{"formula": "wurtzite GaN", "sg": "#186", "case": "gallium-site boron next to gallium-site manganese, charge 0, spin 2, about C1 symmetry, nucleus: Ga with 4 N at 1.95 to 1.96 Å, 3.18 Å from the atom with the most spin", "xc": "DD-PBE0 on HSE06 geometries", "remark": "the isotropic part lacks core polarization", "A_iso(⁶⁹Ga) [MHz]": 13.6, "dipolar hyperfine coupling T(⁶⁹Ga) (A∥ = A_iso + 2T) [MHz]": 0.74}